When CaLa3Al8 (P3m1) is calculated with DFT-r2SCAN, the ε′(633 nm) is -4.3 and the Im(ε) at 633 nm is 28.

We ran r²SCAN+rVV10 on Ca2 Ni1 Rh1 (R3m) and found that its ε′(633 nm) is 3.1 and its Im(ε) at 633 nm is 15.

We ran DFT-r2SCAN on Mo2Fe3Co (P63/mmc) and found that its ε′(633 nm) is 4.0 and its Im(ε) at 633 nm is 36.

We ran DFT-r2SCAN on Ca3 Ge4 Pt4 (Immm) and found that its ε′(633 nm) is -6.6 and its Im(ε) at 633 nm is 11.

We ran DFT-r2SCAN on Ga1 Ge3 Rh4 Sr2 (P-4m2) and found that its ε′(633 nm) is -5.6 and its Im(ε) at 633 nm is 13.

We ran DFT-r2SCAN on Al2 Fe1 Ni1 (P4/mmm) and found that its ε′(633 nm) is -3.8 and its Im(ε) at 633 nm is 17.

We ran DFT-r2SCAN on ScCo2NiC (P4/mmm) and found that its ε′(633 nm) is 8.9 and its Im(ε) at 633 nm is 15.

We ran DFT-r2SCAN on Y2Pd3CuAl4 (P-4m2) and found that its ε′(633 nm) is -12 and its Im(ε) at 633 nm is 8.5.

We ran DFT-r2SCAN on C2 Ge1 Se3 Y6 (C2/m) and found that its ε′(633 nm) is 7.5 and its Im(ε) at 633 nm is 8.6.

We ran DFT-r2SCAN on NiAs-type IrSn and found that its ε′(633 nm) is -8.5 and its Im(ε) at 633 nm is 17.

When Ag2 Mg2 Zn15 (R-3m) is calculated with DFT-r2SCAN, the ε′(633 nm) is -17 and the Im(ε) at 633 nm is 34.

We ran DFT-r2SCAN on Cu1 Fe1 Pt2 (R-3m) and found that its ε′(633 nm) is -11 and its Im(ε) at 633 nm is 19.

When Ag1 Ga7 (Fm-3m) is calculated with DFT-r2SCAN, the ε′(633 nm) is -55 and the Im(ε) at 633 nm is 23.

We ran DFT-r2SCAN on Sc3 Y1 Zn2 (Pmc21) and found that its ε′(633 nm) is -4.6 and its Im(ε) at 633 nm is 17.

When Mg5 Pd2 Sn2 (Cmce) is calculated with DFT-r2SCAN, the ε′(633 nm) is -18 and the Im(ε) at 633 nm is 16.

We ran DFT-r2SCAN on Ga1 Mg3 Zn8 (R3m) and found that its ε′(633 nm) is -36 and its Im(ε) at 633 nm is 30.

When N2 Ni1 Ti4 (Cmcm) is calculated with DFT-r2SCAN, the ε′(633 nm) is 1.7 and the Im(ε) at 633 nm is 20.

We ran DFT-r2SCAN on Ga1 In1 Sc1 Y1 (F-43m) and found that its ε′(633 nm) is -0.94 and its Im(ε) at 633 nm is 26.

We ran DFT-r2SCAN on CaPd7Ge2 (I4/mmm) and found that its ε′(633 nm) is -4.0 and its Im(ε) at 633 nm is 23.

We ran r²SCAN+rVV10 on holmium tritelluride (Cmcm) and found that its ε′(633 nm) is -3.4 and its Im(ε) at 633 nm is 2.7.

When Zr2AuO (Cmcm) is calculated with DFT-r2SCAN, the ε′(633 nm) is -3.0 and the Im(ε) at 633 nm is 22.

When ZrTaC2 (P4/mmm) is calculated with DFT-r2SCAN, the ε′(633 nm) is 1.8 and the Im(ε) at 633 nm is 5.4.

When In4 Mg2 Ti1 (I4/mmm) is calculated with DFT-r2SCAN, the ε′(633 nm) is -1.1 and the Im(ε) at 633 nm is 32.

We ran DFT-r2SCAN on Ag2 Ga6 Zn1 (C2/m) and found that its ε′(633 nm) is -29 and its Im(ε) at 633 nm is 34.

We ran r²SCAN+U on Sr2FeAlO6 (P4/mmm) and found that its ε′(633 nm) is 3.6 and its Im(ε) at 633 nm is 3.1.

When AgSc2S4 (Fd-3m) is calculated with DFT-r2SCAN, the ε′(633 nm) is 3.7 and the Im(ε) at 633 nm is 1.3.

We ran DFT-r2SCAN on Hf6 Ni1 Si2 (P-62m) and found that its ε′(633 nm) is -0.58 and its Im(ε) at 633 nm is 22.

When Ga1 Hf1 Pt1 (P-62m) is calculated with DFT-r2SCAN, the ε′(633 nm) is 16 and the Im(ε) at 633 nm is 20.

When Al3 Ni1 Y2 (P63/mmc) is calculated with DFT-r2SCAN, the ε′(633 nm) is 3.3 and the Im(ε) at 633 nm is 21.

When Y6NiZn5 (Cmmm) is calculated with DFT-r2SCAN, the ε′(633 nm) is 2.6 and the Im(ε) at 633 nm is 15.

We ran DFT-r2SCAN on Co1 Ti2 Zr1 (P4/mmm) and found that its ε′(633 nm) is -0.59 and its Im(ε) at 633 nm is 24.

When V3Cr2Al (P4/mmm) is calculated with DFT-r2SCAN, the ε′(633 nm) is 13 and the Im(ε) at 633 nm is 25.